DFT results

Q: What does r²SCAN+rVV10 give for a shorted MIM structure with TiN(001) plates and a (001)-oriented P4mm PbZr₀.₅Ti₀.₅O₃ insulator (16 cation planes thick, ending in (Zr,Ti)O2 below and PbO above, ordered alloy, rock-salt TiN strained to fit the film, abrupt single-domain model, polarized away from the top interface, at the interface that the polarization points away from) (remark: not checked against measurements; the electrode is strained by up to 5.5%)?
A: The d_int (last cation plane of the film to first plane of the electrode) is 2.82 Å, the vertical buckling in the electrode's terminating layer at the interface is 0.78 Å, the net Bader charge on the half of the electrode adjacent to the interface is 2.85 e/nm², the average atoms-in-molecules (AIM) charge q(O) of the film's outermost oxygen is -1.22 e and the greatest out-of-plane protrusion of the film's O atoms past its interfacial cation layer is 0.59 Å.

Task: estimate the r²SCAN+rVV10 result for a shorted capacitor of polar (Pca21) Hf0.5Zr0.5O2 (111) between Ru(0001) electrodes (6 cation planes thick, ordered alloy, hcp Ru strained to fit the film, abrupt single-domain model, polarization counted from cubic fluorite, with Al in place of the metal of the electrode's first plane at its top interface, polarized toward the top interface, at the interface that the polarization points away from) (remark: not checked against measurements).
Answer: d_int (last cation plane of the film to first plane of the electrode) 2.87 Å, vertical buckling in the electrode's terminating layer at the interface 0.15 Å, net Bader charge on the half of the electrode adjacent to the interface 1.17 e/nm², average atoms-in-molecules (AIM) charge q(O) of the film's outermost oxygen -1.25 e and greatest out-of-plane protrusion of the film's O atoms past its interfacial cation layer 0.95 Å

Task: estimate the r²SCAN+rVV10 result for a short-circuited Pt(111)/wurtzite Al₀.₆₇Sc₀.₃₃N(0001)/Pt(111) capacitor (8 cation planes thick, ordered alloy with zigzag chains of the rarer cation, fcc Pt strained to fit the film, single domain, with 1/3 O added for each outermost cation at its top interface, polarized away from the top interface, at the interface that the polarization points away from) (remark: not checked against measurements; an interface reacted).
Answer: d_int (last cation plane of the film to first plane of the electrode) 2.86 Å, vertical buckling in the electrode's terminating layer at the interface 0.15 Å, net Bader charge on the half of the electrode adjacent to the interface 0.45 e/nm², average atoms-in-molecules (AIM) charge q(N) of the film's outermost nitrogen -1.27 e, average atoms-in-molecules (AIM) charge q(O) of the film's outermost oxygen -1.61 e and greatest out-of-plane protrusion of the film's N atoms past its interfacial cation layer 1.84 Å

Task: estimate the r²SCAN+rVV10 result for a shorted capacitor of monoclinic (P21/c) HfO2 (001) between Rh(110) electrodes (8 cation planes thick, clamped to the polar phase's lattice, twofold axis a along the polar phase's long axis, fcc Rh strained to fit the film, abrupt single-domain model, at the narrower of its two interfaces) (remark: not checked against measurements).
Answer: d_int (last cation plane of the film to first plane of the electrode) 2.60 Å, vertical buckling in the electrode's terminating layer at the interface 0.23 Å, net Bader charge on the half of the electrode adjacent to the interface 0.05 e/nm², average atoms-in-molecules (AIM) charge q(O) of the film's outermost oxygen -1.20 e and greatest out-of-plane protrusion of the film's O atoms past its interfacial cation layer 1.16 Å

Q: What does r²SCAN+rVV10 give for the short-circuited CoSi₂/o-Hf₀.₅Zr₀.₅O₂/CoSi₂ heterostructure (polar Pca2_1 phase, Si-terminated electrodes, all layers (001)-oriented) (8 cation planes thick, ordered alloy, fluorite-type CoSi2 strained to fit the film, abrupt single-domain model, polarization counted from cubic fluorite, with 1/2 F added for each outermost cation at its top interface, polarized away from the top interface, at the interface that the polarization points toward) (remark: not checked against measurements; the electrode is strained by up to 5.1%; an electrode reconstructed)?
A: The d_int (last cation plane of the film to first plane of the electrode) is 2.31 Å, the vertical buckling in the electrode's terminating layer at the interface is 0.07 Å, the net Bader charge on the half of the electrode adjacent to the interface is 1.68 e/nm², the average atoms-in-molecules (AIM) charge q(O) of the film's outermost oxygen is -1.49 e and the greatest out-of-plane protrusion of the film's O atoms past its interfacial cation layer is 0.62 Å.

Task: estimate the r²SCAN+rVV10 result for a shorted capacitor of wurtzite Al0.67Sc0.33N (0001) between Ti-ended TiN(111) electrodes (8 cation planes thick, ordered alloy with zigzag chains of the rarer cation, rock-salt TiN strained to fit the film, abrupt single-domain model, with Pt in place of the metal of the electrode's first plane at its top interface, polarized toward the top interface, at the interface that the polarization points away from) (remark: not checked against measurements; the electrode is strained by up to 5.6%; an electrode reconstructed).
Answer: d_int (last cation plane of the film to first plane of the electrode) 2.46 Å, vertical buckling in the electrode's terminating layer at the interface 0.09 Å, net Bader charge on the half of the electrode adjacent to the interface 7.16 e/nm², average atoms-in-molecules (AIM) charge q(N) of the film's outermost nitrogen -2.18 e and greatest out-of-plane protrusion of the film's N atoms past its interfacial cation layer 0.86 Å

Q: What does r²SCAN+rVV10 give for a shorted capacitor of polar (Pca21) Hf0.5Zr0.5O2 (001) between O-ended IrO2(100) electrodes (8 cation planes thick, ordered alloy, rutile IrO2 strained to fit the film, abrupt single-domain model, polarization counted from cubic fluorite, with 1/2 O removed for each outermost cation at its top interface, polarized toward the top interface, at the interface that the polarization points toward) (remark: not checked against measurements; an electrode reconstructed; the film became distorted at an interface; the film reconstructed here)?
A: The d_int (last cation plane of the film to first plane of the electrode) is 1.17 Å, the vertical buckling in the electrode's terminating layer at the interface is 0.84 Å, the net Bader charge on the half of the electrode adjacent to the interface is -5.89 e/nm², the average atoms-in-molecules (AIM) charge q(O) of the film's outermost oxygen is -1.17 e and the greatest out-of-plane protrusion of the film's O atoms past its interfacial cation layer is 0.96 Å.

Q: What does r²SCAN+rVV10 give for monoclinic P21/c ZrO₂ (001) sandwiched between Ta-terminated TaN(111) electrodes under short-circuit conditions (8 cation planes thick, clamped to the polar phase's lattice, twofold axis a along the polar phase's long axis, rock-salt TaN strained to fit the film, abrupt single-domain model, at the narrower of its two interfaces) (remark: not checked against measurements; the film reconstructed here)?
A: The d_int (last cation plane of the film to first plane of the electrode) is 2.61 Å, the vertical buckling in the electrode's terminating layer at the interface is 0.42 Å, the net Bader charge on the half of the electrode adjacent to the interface is 3.79 e/nm², the average atoms-in-molecules (AIM) charge q(O) of the film's outermost oxygen is -1.34 e and the greatest out-of-plane protrusion of the film's O atoms past its interfacial cation layer is 1.41 Å.

Task: estimate the r²SCAN+rVV10 result for a short-circuited Ta(110)/wurtzite ZnO(0001)/Ta(110) capacitor (8 cation planes thick, bcc Ta strained to fit the film, single domain, at the interface that the polarization points toward) (remark: not checked against measurements; an electrode reconstructed; an interface reacted; the film reconstructed here).
Answer: d_int (last cation plane of the film to first plane of the electrode) 2.71 Å, vertical buckling in the electrode's terminating layer at the interface 0.48 Å, net Bader charge on the half of the electrode adjacent to the interface 10.78 e/nm², average atoms-in-molecules (AIM) charge q(O) of the film's outermost oxygen -1.30 e and greatest out-of-plane protrusion of the film's O atoms past its interfacial cation layer 2.88 Å

Task: estimate the r²SCAN+rVV10 result for an MFM capacitor at V = 0 (film: Pca21 HfO₂ (111), both electrodes: Re (0001)) (6 cation planes thick, hcp Re strained to fit the film, abrupt single-domain model, polarization counted from cubic fluorite, at the interface that the polarization points toward) (remark: not checked against measurements).
Answer: d_int (last cation plane of the film to first plane of the electrode) 2.89 Å, vertical buckling in the electrode's terminating layer at the interface 0.33 Å, net Bader charge on the half of the electrode adjacent to the interface -0.63 e/nm², average atoms-in-molecules (AIM) charge q(O) of the film's outermost oxygen -1.29 e and greatest out-of-plane protrusion of the film's O atoms past its interfacial cation layer 0.75 Å

Q: What does r²SCAN+rVV10 give for a shorted capacitor of tetragonal (P4mm) PbTiO₃ (001) on SrO-ended SrRuO₃(001) and under Ag(001) (17 cation planes thick, ending in TiO2, cubic perovskite SrRuO3 and fcc Ag strained to fit the film, abrupt single-domain model, polarized away from the top interface, reached by spontaneous reversal from the opposite polarity, at the interface that the polarization points toward) (remark: not checked against measurements; the top electrode is strained by up to 5.0%; the film reconstructed here)?
A: The d_int (last cation plane of the film to first plane of the electrode) is 1.94 Å, the vertical buckling in the electrode's terminating layer at the interface is 0.27 Å, the net Bader charge on the half of the electrode adjacent to the interface is -0.24 e/nm², the average atoms-in-molecules (AIM) charge q(O) of the film's outermost oxygen is -1.29 e and the greatest out-of-plane protrusion of the film's O atoms past its interfacial cation layer is -0.19 Å.

Task: estimate the r²SCAN+rVV10 result for a short-circuited Ni(111)/wurtzite Al₀.₆₇Sc₀.₃₃N(0001)/Ni(111) capacitor (8 cation planes thick, ordered alloy with zigzag chains of the rarer cation, fcc Ni strained to fit the film, abrupt single-domain model, at the interface that the polarization points toward) (remark: not checked against measurements).
Answer: d_int (last cation plane of the film to first plane of the electrode) 2.33 Å, vertical buckling in the electrode's terminating layer at the interface 0.58 Å, net Bader charge on the half of the electrode adjacent to the interface -4.57 e/nm², mean magnetic moment in the electrode's first plane 0.54 μB, average atoms-in-molecules (AIM) charge q(N) of the film's outermost nitrogen -2.19 e and greatest out-of-plane protrusion of the film's N atoms past its interfacial cation layer -0.39 Å

Q: What does r²SCAN+rVV10 give for (001)-oriented polar orthorhombic Hf₀.₅Zr₀.₅O₂ (space group Pca2_1) between short-circuited titanium-terminated TiN(111) electrodes (8 cation planes thick, ordered alloy, rock-salt TiN strained to fit the film, abrupt single-domain model, polarization counted from cubic fluorite, with 1/2 O removed and 1/2 F added for each outermost cation at its top interface, polarized away from the top interface, at the interface that the polarization points away from) (remark: not checked against measurements; the film became distorted at an interface)?
A: The d_int (last cation plane of the film to first plane of the electrode) is 2.85 Å, the vertical buckling in the electrode's terminating layer at the interface is 0.20 Å, the net Bader charge on the half of the electrode adjacent to the interface is 4.47 e/nm², the average atoms-in-molecules (AIM) charge q(F) of the film's outermost fluorine is -0.83 e, the average atoms-in-molecules (AIM) charge q(O) of the film's outermost oxygen is -1.42 e and the greatest out-of-plane protrusion of the film's F atoms past its interfacial cation layer is 1.56 Å.

Q: What does r²SCAN+rVV10 give for an MFM capacitor at V = 0 (film: Pca21 Hf₀.₅Zr₀.₅O₂ (001), both electrodes: Mo (110)) (8 cation planes thick, ordered alloy, bcc Mo strained to fit the film, abrupt single-domain model, polarization counted from cubic fluorite, with Ru in place of the metal of the electrode's first plane at its top interface, polarized toward the top interface, at the interface that the polarization points away from) (remark: not checked against measurements; an electrode reconstructed)?
A: The d_int (last cation plane of the film to first plane of the electrode) is 2.81 Å, the vertical buckling in the electrode's terminating layer at the interface is 0.27 Å, the net Bader charge on the half of the electrode adjacent to the interface is 3.30 e/nm², the average atoms-in-molecules (AIM) charge q(O) of the film's outermost oxygen is -1.24 e and the greatest out-of-plane protrusion of the film's O atoms past its interfacial cation layer is 1.50 Å.

Q: What does r²SCAN+rVV10 give for a shorted capacitor of tetragonal (P42/nmc) Hf0.5Zr0.5O2 (100) between Ir(110) electrodes (8 cation planes thick, ordered alloy, clamped to the polar phase's lattice, pseudocubic indices, fourfold axis in the plane along the polar phase's long axis, fcc Ir strained to fit the film, abrupt single-domain model, at the narrower of its two interfaces) (remark: not checked against measurements; the film reconstructed here)?
A: The d_int (last cation plane of the film to first plane of the electrode) is 2.72 Å, the vertical buckling in the electrode's terminating layer at the interface is 0.33 Å, the net Bader charge on the half of the electrode adjacent to the interface is -0.02 e/nm², the average atoms-in-molecules (AIM) charge q(O) of the film's outermost oxygen is -1.18 e and the greatest out-of-plane protrusion of the film's O atoms past its interfacial cation layer is 1.02 Å.

Q: What does r²SCAN+rVV10 give for a shorted MIM structure with VN(001) plates and a (001)-oriented P4mm KNbO₃ insulator (17 cation planes thick, ending in KO, rock-salt VN strained to fit the film, started as one domain, polarity named as it started, at the interface that the polarization points away from) (remark: not checked against measurements; the film split into two opposed domains, so its polarization and field are only means)?
A: The d_int (last cation plane of the film to first plane of the electrode) is 2.66 Å, the vertical buckling in the electrode's terminating layer at the interface is 0.80 Å, the net Bader charge on the half of the electrode adjacent to the interface is 2.68 e/nm², the average atoms-in-molecules (AIM) charge q(O) of the film's outermost oxygen is -1.08 e and the greatest out-of-plane protrusion of the film's O atoms past its interfacial cation layer is 0.50 Å.